## amorphous mixed oxide of indium, gallium and zinc in the atomic proportions 3:2:1, O atom (bonded to 3 In and 1 Ga; 3.96 Å from the defect) at an O vacancy holding one H (charge +1; as H on metal; the missing O was bonded to 1 In, 1 Ga and 1 Zn; nearest metals Ga at 1.7 Å, In at 2.0 Å, Zn at 3.2 Å, Ga at 3.2 Å and In at 3.7 Å)
r2SCAN meta-GGA results
remark: such values missed their lab check; a learned potential made the glass; includes a lasting rearrangement of the glass
quadrupole coupling C_Q of ¹⁷O: 2.14 MHz
field-gradient asymmetry η: 0.50

## amorphous Ga-Zn mixed oxide with a molar Ga-to-Zn ratio of 1:5, O atom (bonded to 4 Zn; 2.70 Å from the defect) at interstitial H (charge +1; as a hydroxyl; nearest metals Zn at 2.3 Å, Zn at 2.5 Å, Zn at 2.5 Å, Zn at 2.6 Å and Zn at 2.7 Å)
HSE06 on r2SCAN geometries results
remark: such values missed their lab check; a learned potential made the glass
quadrupole coupling C_Q of ¹⁷O: -1.14 MHz

## amorphous Ga-Zn mixed oxide with a molar Ga-to-Zn ratio of 2:1, O atom (bonded to 2 Ga and 1 Zn; 2.90 Å from the defect) at an O vacancy (charge +2; the missing O was bonded to 2 Ga and 1 Zn; nearest metals Ga at 2.1 Å, Zn at 2.1 Å, Ga at 2.5 Å, Zn at 2.8 Å and Ga at 3.1 Å)
HSE06 on r2SCAN geometries results
remark: such values missed their lab check; a learned potential made the glass; includes a lasting rearrangement of the glass
quadrupole coupling C_Q of ¹⁷O: 4.37 MHz

## amorphous mixed oxide of indium, gallium and zinc in the atomic proportions 3:1:2, O atom (bonded to 1 In and 2 Ga; 2.56 Å from the defect) at an O vacancy (charge +2; the missing O was bonded to 4 In; nearest metals In at 2.3 Å, In at 2.4 Å, In at 2.5 Å, In at 2.6 Å and Ga at 3.5 Å)
LAK on r2SCAN geometries results
remark: such values missed their lab check; a learned potential made the glass
quadrupole coupling C_Q of ¹⁷O: 5.48 MHz

## Ga2O3 in the amorphous phase, O atom (bonded to 3 Ga at 1.81 to 1.86 Å), pristine, quenched model 7
r2SCAN meta-GGA results
remark: such values missed their lab check; a learned potential made the glass
quadrupole coupling C_Q of ¹⁷O: 5.35 MHz
field-gradient asymmetry η: 0.13

## amorphous In-Zn mixed oxide with a molar In-to-Zn ratio of 2:1, O atom (bonded to 3 In; 3.99 Å from the defect) at an O vacancy holding one H (charge -1; as H on metal; the missing O was bonded to 3 In; nearest metals In at 1.8 Å, In at 2.1 Å, In at 2.7 Å, In at 3.5 Å and In at 3.6 Å)
LAK on r2SCAN geometries results
remark: such values missed their lab check; a learned potential made the glass; it may ionize in a larger cell; metals trap two of the electrons, and in HSE06 such forms are almost never as stable as charge +1
quadrupole coupling C_Q of ¹⁷O: 3.27 MHz

## amorphous mixed oxide of indium, gallium and zinc in the atomic proportions 3:1:1, O atom (bonded to 2 In and 1 Zn; to 3 In and 1 Zn without the defect; 2.23 Å from the defect) at an O vacancy (charge +2; the missing O was bonded to 3 In; nearest metals In at 2.4 Å, In at 2.5 Å, In at 3.0 Å, Zn at 3.1 Å and In at 3.2 Å)
LAK on r2SCAN geometries results
remark: such values missed their lab check; a learned potential made the glass
quadrupole coupling C_Q of ¹⁷O: 2.74 MHz

## amorphous In-Ga mixed oxide with a molar In-to-Ga ratio of 1:2, O atom (bonded to 3 In and 1 Ga; 2.67 Å from the defect) at interstitial H (charge -1; as H on metal; nearest metals Ga at 1.7 Å, In at 1.9 Å, Ga at 3.1 Å, Ga at 3.2 Å and In at 3.2 Å)
r2SCAN meta-GGA results
remark: such values missed their lab check; a learned potential made the glass; usually not the lowest form at this charge; includes a lasting rearrangement of the glass
quadrupole coupling C_Q of ¹⁷O: -1.54 MHz
field-gradient asymmetry η: 0.25

## In2O3 in the amorphous phase, O atom (bonded to 4 In; 2.62 Å from the defect) at an O vacancy holding one H (charge +1; as H on metal; the missing O was bonded to 4 In; nearest metals In at 2.2 Å, In at 2.3 Å, In at 2.3 Å, In at 2.6 Å and In at 3.9 Å)
r2SCAN meta-GGA results
remark: such values missed their lab check; a learned potential made the glass
quadrupole coupling C_Q of ¹⁷O: -2.50 MHz
field-gradient asymmetry η: 0.30

## amorphous mixed oxide of indium, gallium and zinc in the atomic proportions 2:3:1, O atom (bonded to 2 Ga and 1 Zn; 2.81 Å from the defect) at interstitial H (charge -1; as a hydroxyl; nearest metals Zn at 2.3 Å, Zn at 2.4 Å, In at 2.6 Å, Ga at 2.6 Å and Ga at 2.7 Å)
LAK on r2SCAN geometries results
remark: such values missed their lab check; a learned potential made the glass; metals trap two of the electrons, and in HSE06 such forms are almost never as stable as charge +1; includes a lasting rearrangement of the glass
quadrupole coupling C_Q of ¹⁷O: 4.21 MHz

## amorphous In-Zn mixed oxide with a molar In-to-Zn ratio of 1:2, O atom (bonded to 2 In and 2 Zn; 2.98 Å from the defect) at an O vacancy (charge 0; the missing O was bonded to 2 In and 2 Zn; nearest metals In at 1.5 Å, Zn at 1.9 Å, Zn at 2.4 Å, In at 2.5 Å and Zn at 2.9 Å)
LAK on r2SCAN geometries results
remark: such values missed their lab check; a learned potential made the glass; includes a lasting rearrangement of the glass
quadrupole coupling C_Q of ¹⁷O: 3.02 MHz

## amorphous In-Ga mixed oxide with a molar In-to-Ga ratio of 3:1, O atom (bonded to 2 In and 1 Ga at 1.91 to 2.12 Å), pristine, quenched model 6
HSE06 on r2SCAN geometries results
remark: such values missed their lab check; a learned potential made the glass
quadrupole coupling C_Q of ¹⁷O: 5.01 MHz